{"compound": "amorphous CaMgSi2O6", "system": "one N2 molecule, at one cell's lowest site, centred 2.09 Å from the nearest atom of the undisturbed glass, closest contact N to O 2.60 Å, at rest", "method": "r2SCAN+rVV10", "remark": "a learned potential made the glass; bonds of the glass change", "net charge of the molecule from Bader analysis [e]": -0.05, "intramolecular bond distance [angstrom]": 1.115, "maximum atomic displacement of the glass [angstrom]": 0.82, "glass strain energy [eV]": 0.33}